Computed values

RPBE//r2SCAN+rVV10 gives the etch step (*O)2SiF2 + F(g) → (*O)SiF3 + *O• (F• breaking the Si-O back bond, from the Si side; once the site has reacted with 1 HF) on alpha-cristobalite SiO<sub>2</sub> (101) surface bearing 4.9 F per square nanometre (1.63 nm² surface cell) (remark: not checked against measurements) an adsorption energy before reaction (negative if bound) of -0.03 eV, a reaction energy (from the separated reactants to the product) of -0.70 eV and a reaction energy (from the separated reactants to the product, at the best site found) of -1.12 eV.

HSE06-D3(BJ)//r2SCAN+rVV10 with a ωB97M-V cluster correction gives the reaction SiH3CH3(g) → SiH3* + CH3* (dissociative adsorption) at the two atoms of one dimer (bare Si and bare Si) on otherwise chlorine-terminated Si(001)-2×1 surface (2.36 nm² supercell) (remark: not checked against measurements) an adsorption energy before reaction (negative if bound) of -0.79 eV and a reaction energy (from the separated reactants to the product) of -2.59 eV.